Q: What does PBEsol+SOC give for FeCo3Ni8 (P-31m)?
A: The density of states within about 0.4 eV of the Fermi energy is 1.169 states/eV per atom, the largest single-site spin moment (m_max) is 2.719 Bohr magnetons and the largest magnitude of the atomic orbital moment μL is 0.071 Bohr magnetons.

Q: What does HSE give for Hf substituting for Y (14-fold site) in MgY4Rh5 (P4/mmm) (1 in 16)?
A: The density of states within about 0.4 eV of the Fermi energy is 0.295 states/eV per atom.

Q: What does PET-OMat-S (machine-learned potential) give for Zn substituting for Cu in YCu3Se3 (R-3) (1 in 12)?
A: The substitutional energy is 0.3 eV.

Task: estimate the LDA result for the point defect In(Zn) in Zn4P6N12O (I-43m) (1-in-8 replacement).
Answer: calculated largest energy gap near the Fermi level 1.649 eV and calculated HOMO-LUMO gap 0.067 eV

Task: estimate the GGA-PBEsol result for a neutral O vacancy (next to 1 Hf and 2 Ti) in HfWTi2O8 (C222) (36-atom cell).
Answer: density of states within about 0.4 eV of the Fermi energy 0.584 states/eV per atom, spin polarisation in the vicinity of the Fermi level 36.48 %, net spin magnetization integrated over the cell 3.952 Bohr magnetons and largest single-site spin moment (m_max) 0.374 Bohr magnetons

Q: What does r2SCAN+rVV10 give for CsVSe2 (001) (C2/c) (8.0-Å-thick slab)?
A: The IP is 4.2 eV.

Q: What does MACE-MPA-0 (machine-learned potential) give for Ti3AuAl2 (P4/mmm)?
A: The cell volume per atom is 16 A^3/atom.

Q: What does r²SCAN give for Mg4La4Zn3CdIn4 (P-43m)?
A: The E_mix (ref. MgLaZnIn and MgLaCdIn, both F-43m) is 0.471 meV/atom.

Task: estimate the r²SCAN result for PtPdNi2 (R3m) (remark: doubtful).
Answer: density of states within about 0.2 eV of the Fermi energy 0.897 states/eV per atom and mean Fermi velocity ⟨vF⟩ 3.700 10⁵ m/s

Q: What does PET-OMat-S (machine-learned potential) give for Co5NiB2 (C2) (remark: doubtful: the cell's symmetry or starting geometry may have kept it from a lower structure)?
A: The E_mix (ref. Ni3B and Co3B, both I-42m) is 15.06 meV/atom.

Q: What does HSE give for ordered Cd0.8Zn0.2S (010) (Imm2) (10.2-Å-thick slab)?
A: The calculated E_gap is 2.7 eV.

Task: estimate the HSE result for FrLuS2 (11-20) (P63/mmc) (4.0-Å-thick slab).
Answer: CBM depth below vacuum 1.8 eV